PET-OMAD-S (machine-learned potential) run on Al₃In₄As₄Sb₃ (R3m, no. 160) finished: C44 = 20.44 GPa, νH = 0.303, HV (empirical estimate) = 3.512 GPa, longitudinal wave velocity of the polycrystalline aggregate = 4.046 km s⁻¹, transverse elastic wave velocity in the polycrystal = 2.152 km s⁻¹, Debye temperature from elastic constants = 234.5 K